Calculated properties

Task: estimate the DFT (PBEsol) result for InSc2Y2N5 [C2/m].
Answer: lowest q = 0 optical phonon frequency ν_opt (minus sign if imaginary) 96.41 cm^-1

Task: estimate the MACE-MPA-0 (machine-learned potential) result for Cs2AgCuO2 [C2/m].
Answer: lowest q = 0 optical phonon frequency ν_opt (minus sign if imaginary) 32.70 cm^-1

Task: estimate the PET-OMat-S (machine-learned potential) result for PtNiGeSi [Pmn21].
Answer: lowest q = 0 optical phonon frequency ν_opt (minus sign if imaginary) 67.48 cm^-1

Q: What does PET-OMat-S (machine-learned potential) give for AlCrNbC [P-6m2]?
A: The lowest q = 0 optical phonon frequency ν_opt (minus sign if imaginary) is 84.96 cm^-1.

Q: What does DFT (PBEsol) give for BaSbBr [Fdd2]?
A: The lowest q = 0 optical phonon frequency ν_opt (minus sign if imaginary) is 28.79 cm^-1.

Q: What does PET-OMAD-S (machine-learned potential) give for ordered PtGe0.5Si0.5 [P2_1/m]?
A: The lowest q = 0 optical phonon frequency ν_opt (minus sign if imaginary) is 31.04 cm^-1.

Task: estimate the DFT (PBEsol) result for GaAgAuCo [P4mm].
Answer: lowest q = 0 optical phonon frequency ν_opt (minus sign if imaginary) 88.94 cm^-1

Task: estimate the MACE-MPA-0 (machine-learned potential) result for MnCdTe2 [P-3m1] (remark: not the ground state).
Answer: lowest q = 0 optical phonon frequency ν_opt (minus sign if imaginary) 59.09 cm^-1

Task: estimate the MACE-MPA-0 (machine-learned potential) result for Zn5S2Se2Te [Imm2].
Answer: lowest q = 0 optical phonon frequency ν_opt (minus sign if imaginary) 41.14 cm^-1

Q: What does Stillinger-Weber (force field) give for HgCd2STe2 [Imm2]?
A: The lowest q = 0 optical phonon frequency ν_opt (minus sign if imaginary) is 56.41 cm^-1.

Q: What does PET-OMat-S (machine-learned potential) give for Mo2TiHfSi4 [C2/m]?
A: The lowest q = 0 optical phonon frequency ν_opt (minus sign if imaginary) is 37.80 cm^-1.

Q: What does MEAM (force field) give for NiCo2Fe3 [P-3m1]?
A: The lowest q = 0 optical phonon frequency ν_opt (minus sign if imaginary) is 149.9 cm^-1.

Q: What does PET-OMAD-S (machine-learned potential) give for Zr2HfN3 [P-3m1]?
A: The lowest q = 0 optical phonon frequency ν_opt (minus sign if imaginary) is 122.6 cm^-1.

Task: estimate the MACE-MPA-0 (machine-learned potential) result for Co2W2BP [Pmn2_1].
Answer: lowest q = 0 optical phonon frequency ν_opt (minus sign if imaginary) 104.0 cm^-1

Q: What does EAM (force field) give for CuNiCoMo [I-4m2]?
A: The lowest q = 0 optical phonon frequency ν_opt (minus sign if imaginary) is 139.4 cm^-1.

Task: estimate the EAM (force field) result for Fe3Ni2 [C2/m].
Answer: lowest q = 0 optical phonon frequency ν_opt (minus sign if imaginary) 93.92 cm^-1